Computed values

PBEsol, from the optical spectrum predicts that Sc7Al3 in Immm (wavelength: 800, thickness: 10) has a plasma frequency of the Drude term of 2.11 eV.
r2SCAN, from the optical spectrum gives Sr3Hg2 in P4/mbm a plasma frequency of the Drude term of 2.96 eV.
PBEsol, from the optical spectrum gives YPt₂Sn in P6₃/mmc (wavelength: 555, thickness: 200) a plasma frequency of the Drude term of 4.78 eV.
r2SCAN, from the optical spectrum predicts that Sc₃Se₄ in R3m has a plasma frequency of the Drude term of 2.41 eV.
r2SCAN, from the optical spectrum gives Ti₅Ge₂Sb₂ in Cmce a plasma frequency of the Drude term of 1.86 eV.
r2SCAN, from the optical spectrum predicts that D022 TaGa₃ (wavelength: 2880, thickness: 10) has a plasma frequency of the Drude term of 2.49 eV.
r2SCAN, from the optical spectrum predicts that ThCo₂Sn₂ in P4/nmm has a plasma frequency of the Drude term of 2.04 eV.
r2SCAN+rVV10, from the optical spectrum gives MnP-type palladium monogermanide in Pnma a plasma frequency of the Drude term of 5.18 eV.
r2SCAN, from the optical spectrum gives Mg₄Zr₃ in R3̄m a plasma frequency of the Drude term of 3.83 eV.
r2SCAN, from the optical spectrum predicts that Ca₂Ir₂O₇ in Fd3̄m has a plasma frequency of the Drude term of 2.28 eV.
r2SCAN+rVV10, from the optical spectrum gives Sc₄AsTe₃ in Cmmm a plasma frequency of the Drude term of 3.03 eV.
r2SCAN+rVV10, from the optical spectrum predicts that ZrCu₄In in F4̄3m has a plasma frequency of the Drude term of 3.82 eV.
PBEsol, from the optical spectrum gives Nb₂Se in C2/m (wavelength: 555, thickness: 200) a plasma frequency of the Drude term of 2.46 eV.
r2SCAN, from the optical spectrum predicts that MgPd₈ in I4/mmm has a plasma frequency of the Drude term of 5.54 eV.
r2SCAN, from the optical spectrum gives Ti₃Re₂Cd in P4/mmm a plasma frequency of the Drude term of 3.57 eV.
r2SCAN, from the optical spectrum predicts that BaPdGe₂ in Cmcm has a plasma frequency of the Drude term of 4.37 eV.
PBEsol, from the optical spectrum predicts that CaTaN₂ in R3̄m (wavelength: 633, thickness: 10) has a plasma frequency of the Drude term of 5.44 eV.
r2SCAN, from the optical spectrum predicts that ScCrC₂ in P6₃/mmc has a plasma frequency of the Drude term of 3.40 eV.
r2SCAN, from the optical spectrum predicts that WCo₃ in P6̄m2 has a plasma frequency of the Drude term of 4.88 eV.
r2SCAN+rVV10, from the optical spectrum predicts that Ca₂Ho₃Se₆ in C2/m has a plasma frequency of the Drude term of 2.92 eV.
r2SCAN, from the optical spectrum gives Sr3Ni4Zn4 in Immm a plasma frequency of the Drude term of 3.57 eV.
r2SCAN, from the optical spectrum predicts that HfNb₂C in Cmmm has a plasma frequency of the Drude term of 4.11 eV.
PBEsol, from the optical spectrum predicts that inverse perovskite Er₃InN (wavelength: 555, thickness: 200) has a plasma frequency of the Drude term of 3.34 eV.